Calculated properties

At the r2SCAN level, GaAg3Ba2Ge4 [P-4m2] shows a Ba 5p electron count per atom (filled states) of 6.0, an occupied Ba 5p band centre relative to E_F of -13.48 eV, an Ag 4d electron count per atom (filled states) of 9.8, an occupied Ag 4d band centre relative to E_F of -5.10 eV, a Ga 4s electron count per atom (filled states) of 1.2 and an occupied Ga 4s band centre relative to E_F of -6.36 eV.

At the HSE06 level, C9H6F3NOS [P21] shows a computed electronic band gap of 4.34 eV.

According to r2SCAN, Nb14Ba13O42 [P-1] has a bulk modulus K of 187 GPa.

According to r²SCAN+rVV10, Ca3RhBi3 [C2/m] has a computed electronic band gap of 0.00 eV.

According to r2SCAN, lithium zinc fluorosulphate [Pnma] has an average electron effective mass of 0.53 m0.

According to r2SCAN, Al2Zn2Sm [I4/mmm] has a ρλ figure of merit along the worst transport axis of 23.7 ×10⁻¹⁶ Ω m².

According to r2SCAN, NiPdGe2 [Pmn21] has an EFG tensor eigenvalue V_zz for Ni of -1.02 ×10²¹ V/m², an EFG asymmetry parameter η at the Ni site of 0.82, an unsigned quadrupole coupling constant (QCC) of Ni of 3.98 MHz, a highest zero-field quadrupole resonance frequency of the Ni nuclei of 2.20 MHz, an EFG tensor eigenvalue V_zz for Pd of 3.05 ×10²¹ V/m² and an EFG asymmetry parameter η at the Pd site of 0.65.

According to r²SCAN+U+rVV10 shifted to the HSE06 gap, Na2MnCl4 [Cmmm] has a n_∞ of 1.65, an optical permittivity ε_opt of 2.73, a n(589 nm) of 1.67, a zero-frequency electronic birefringence Δn(0) of 0.021, a birefringence value (Δn) at λ = 589 nm of 0.023 and an Abbe number of 45.

According to HSE06, UPa2Cs2Se6 [C2/m] has a computed energy gap for one spin direction of 3.31 eV.

According to r²SCAN+rVV10, SnCs2S4 [C2/m] has a closest S–S contact distance of 2.08 Å, a d_NN(Sn–S) of 2.32 Å and a d_NN(Cs–S) of 3.44 Å.

According to r2SCAN, Ti4PdPt [P4/mmm] has a d_NN(Ti–Pt) of 2.72 Å and a d_NN(Ti–Pd) of 2.74 Å.

According to r2SCAN, AgMg11Ba [C2/m] has an EFG tensor eigenvalue V_zz for Ba of 3.66 ×10²¹ V/m², an EFG asymmetry parameter η at the Ba site of 0.05, an unsigned quadrupole coupling constant (QCC) of Ba of 20.9 MHz, a highest zero-field quadrupole resonance frequency of the Ba nuclei of 10.4 MHz, an EFG tensor eigenvalue V_zz for Ag of -1.68 ×10²¹ V/m² and an EFG asymmetry parameter η at the Ag site of 0.51.